transition-state theory on optB88-vdW//r2SCAN+rVV10 run on a-SiO2 (4.1 OH/nm²), reaction [C6H4N3]* + Hf(NMe2)4 → NMe2* + [C6H4N3]Hf(NMe2)3 (Hf(NMe2)4 = tetrakis(dimethylamido)hafnium) at a full inhibitor layer of benzotriazole (bound by benzotriazole + OH* → C6H4N3* + H2O; 2.1 per nm²), less one molecule per cell,, 1.45 nm² surface unit cell, gas-phase pressure of 10 Pa (remark: not checked against measurements; an unconfirmed saddle; one patch of a glass that a learned potential made; the reference layer relaxed to a lower form; the slab has a lower form; with estimated vibrations) finished: Arrhenius activation energy for reaction from the adsorbed state (250 °C) = 0.39 eV, lg(k/s⁻¹) for the reaction starting from the adsorbed state, 250 °C = 9.4, log10 of the back-reaction rate constant in s⁻¹ at 250 °C = 2.1, log10 of the reactive uptake coefficient at 250 °C = -1.0